DFT results

rhombohedral Mn₃V(PO₄)₆ [R3] by HSE06 => largest sphere-integrated Mn moment magnitude 2.63 μB, largest sphere-integrated O moment magnitude 0.13 μB
orthorhombic CeOsGeH₂ [Cmcm] by HSE06 => largest sphere-integrated Ce moment magnitude 0.91 μB
Li6Co2O7 [P-1] by HSE06 => largest sphere-integrated Co moment magnitude 0.96 μB
triclinic NiVO₃ [P1̄] by HSE06 => largest sphere-integrated Ni moment magnitude 1.68 μB, largest sphere-integrated V moment magnitude 0.76 μB
monoclinic Na₂Mn(AsO₄)(CO₃) [P2₁/m] by HSE06 => largest sphere-integrated Mn moment magnitude 3.39 μB
trigonal Rb₃TlRu₂O₈ [P3̄m1] by HSE06 => largest sphere-integrated Ru moment magnitude 0.82 μB, largest sphere-integrated O moment magnitude 0.17 μB
trigonal MnSn₂I₆ [P3̄1m] by HSE06 => largest sphere-integrated Mn moment magnitude 4.64 μB
tetragonal Ba₂FeO₃Br [P4/nmm] by HSE06 => largest sphere-integrated Fe moment magnitude 3.80 μB, largest sphere-integrated O moment magnitude 0.22 μB
Li3CrF6 [Pna21] by HSE06 => largest sphere-integrated Cr moment magnitude 2.42 μB
monoclinic EuV(PO₄)₂ [C2/m] by HSE06 => largest sphere-integrated Eu moment magnitude 6.13 μB, largest sphere-integrated V moment magnitude 1.36 μB
tetragonal Cu₂AuBr₄ [P4̄2m] by HSE06 => largest sphere-integrated Cu moment magnitude 0.26 μB
trigonal K₃Cu₂Cl₉ [P3̄m1] by HSE06 => largest sphere-integrated Cu moment magnitude 0.77 μB, largest sphere-integrated Cl moment magnitude 0.21 μB
orthorhombic Fr(O₂)₄ [Immm] by HSE06 => largest sphere-integrated O moment magnitude 0.55 μB
cubic CaCu₃Pt₄O₁₂ [Im3̄] by HSE06 => largest sphere-integrated Cu moment magnitude 0.72 μB
monoclinic Pb₂MnO₂Cl₂ [C2/m] by HSE06 => largest sphere-integrated Mn moment magnitude 4.06 μB
monoclinic Sr₂Ag(AsO₄)₂ [C2/m] by HSE06 => largest sphere-integrated Ag moment magnitude 0.52 μB